Computed values

Formula & System & Theory & Remark & Stable charge with the Fermi level at the VBM of β-Ga$_2$O$_3$ [e] & Equilibrium charge state for E$_F$ at E$_C$ of β-Ga$_2$O$_3$ [e] \\
\hline
C on O's site near the interface of amorphous Al2O3 on β-Ga2O3(-201) & 0.8 Å into the β-Ga2O3 from interface 1 & HISS & one site in one model; shallow levels aren't counted; the defect moves or rebonds away from this site; includes a wider rearrangement of the stack & 6 & -1 \\
an O vacancy near the interface of amorphous SiO2 on β-Ga2O3(-201) & 2.9 Å into the β-Ga2O3 from interface 1, at a site bonded to 4 Ga & HISS & one site in one model; shallow levels aren't counted & 2 & -2 \\